{"compound": "TiNb2WAl12", "space_group": "Cmm2, No. 35", "system": "Nb_Al[0] defect (next to 8 Al, 3 Nb and 1 W), 48-atom cell", "method": "r2SCAN meta-GGA", "average displacement of first-nearest-neighbor atoms away from the defect site [Å]": 0.027, "maximum host-atom displacement [Å]": 0.087}
{"compound": "Ca3Al4Sn2", "space_group": "P31m, No. 157", "system": "V_Al[0] defect (9-fold site), 54-atom cell", "method": "r2SCAN meta-GGA", "DOS within ~0.4 eV of E_F [states/eV per atom]": 0.361}
{"compound": "Nb3WMo2", "space_group": "Cmmm, No. 65", "method": "MACE-MPA-0 (machine-learned potential)", "polycrystalline shear modulus in the Voigt-Reuss-Hill approximation [GPa]": 79.87, "isotropic Young's modulus in the Voigt–Reuss–Hill (VRH) scheme [GPa]": 217.1, "Poisson's ratio ν_H in the Hill approximation": 0.359, "polycrystalline longitudinal sound velocity [km/s]": 5.814, "shear sound speed (polycrystalline) [km/s]": 2.728, "Debye temperature from elastic wave velocities [K]": 356.4}
{"compound": "Zr3Ir2AuAl3 (10-10) surface", "space_group": "P-62m, No. 189", "system": "12.6 Å film", "method": "HSE06 hybrid DFT", "DOS within ~0.2 eV of E_F [states/eV per atom]": 0.390}
{"compound": "La2Ir2Ga3", "space_group": "C2/m, No. 12", "method": "r2SCAN meta-GGA", "bulk modulus B [GPa]": 108}
{"compound": "Ga5N4As", "space_group": "R3m", "system": "C substituting for N (site 2 of 4), 1 in 16", "method": "HSE06 hybrid DFT", "remark": "doubtful", "substitution energy [eV]": 1.1}
{"compound": "L21 FeCo2Ga", "system": "Al_Ga defect, 1 in 8", "method": "BEEF-vdW", "remark": "doubtful: it includes the strain energy of another functional's geometry", "substitution energy [eV]": -0.6}
{"compound": "hexagonal delafossite ScCuO2", "system": "Sr_Sc defect, 1 in 8", "method": "r²SCAN+D3(BJ)", "substitution energy [eV]": 4.3}